Simulation summary

formula, space group, method, energy of formation [eV/atom]
Na2PtTe2, "Cmc21, #36", r2SCAN+rVV10, -0.8